First-principles data

- CaIn$_2$P$_2$ (#194): strained cells' stresses (r2SCAN) P-wave modulus M as provided to AMSET 113 GPa
- Cu$_2$ZnSiTe$_2$S$_2$ (#5): a model fitted to full electron-phonon transport (PBEsol, on bands fitted to HSE06's, with spin-orbit coupling) n-type PF_max 10 μW/(cm K²)